compound, symmetry, system, theory, remark, result
Ge3Mg2O8, C2/m, -, r²SCAN, -, density 4.87 g/cm^3; energy above the lowest-energy combination of other phases 32 meV/atom; atomisation energy per atom 5.07 eV/atom
Ge4Ni3Rh, P21/m, -, r²SCAN, -, modulus of elasticity in shear 70 GPa; E-modulus 183 GPa
Fe2InSc6, Immm, -, r²SCAN, -, incompressibility 67 GPa
KMgSb, P4/nmm, (001) surface, r2SCAN+rVV10, -, ionization energy 2.40 eV
Cs2PtSb2, Cmcm, -, r2SCAN+rVV10, -, ΔH_f -0.61 eV/atom
RbS3Sb, P21, -, HSE, -, theoretical smallest valence-to-conduction band separation at the same k-point 2.52 eV; theoretical band gap including spin-orbit coupling 2.43 eV
YIn5, Cmmm, -, r²SCAN, -, density 7.30 g/cm^3; energy above the lowest-energy combination of other phases 76 meV/atom; atomisation energy per atom 2.96 eV/atom; DOS at E_F 0.47 per eV per atom
IrNbZn, P-62m, (30-32) surface, r²SCAN, -, vacuum work function 4.44 eV
InS3Sc, I41/amd, "neutral V(In), μ_In at the In-rich limit", r2SCAN+rVV10, -, E_form 4.28 eV
CoCu8O16Sr7, Cm, -, r2SCAN+U, -, incompressibility 112 GPa
B2Ca3Ni6Si, R-3m, (0001) surface, RPBE, -, RPBE-calculated hydrogen adsorption energy ΔE_H* -0.25 eV
InSb3Se6, R3m, -, r2SCAN+rVV10, -, modulus of elasticity in shear 17 GPa; E-modulus 45 GPa
chalcopyrite ZnSnP2, I-42d, -, r²SCAN, -, mean atomic volume 22.6 Å³ per atom
Cs3PbSb3, Cm, -, r2SCAN+rVV10, -, modulus of elasticity in shear 7 GPa; E-modulus 19 GPa
N2NbSc, R-3m, -, r²SCAN, -, modulus of elasticity in shear 164 GPa; E-modulus 409 GPa
AlFeZr, Amm2, -, r²SCAN, the magnetic order is undecided, magnetic moment per atom 0.16 Bohr magnetons per atom